First-principles data

Compound & Symmetry & System & Method & Result \\
\hline
Al₀.₂₄₄Ga₀.₇₅₆Sb & F4̄3m, #216 & random solid solution & r²SCAN+rVV10 & average nearest-neighbor distance d(Ga–Sb) 2.65 angstrom; average nearest-neighbor distance d(Al–Sb) 2.66 angstrom \\
Y₀.₇₅La₀.₂₅NbO₄ & C2/c, #15 & random solid solution & r2SCAN & average nearest-neighbor distance d(La–O) 2.47 angstrom; average nearest-neighbor distance d(Y–O) 2.37 angstrom \\
Zn0.933Pd0.067S & F-43m & random alloy & r2SCAN & average nearest-neighbor distance d(Zn–S) 2.33 angstrom; average nearest-neighbor distance d(Pd–S) 2.41 angstrom \\
SrCr₀.₂₅Mo₀.₇₅O₄ & I4₁/a, #88 & random solid solution & r2SCAN & average nearest-neighbor distance d(Mo–O) 1.77 angstrom; average nearest-neighbor distance d(Cr–O) 1.65 angstrom \\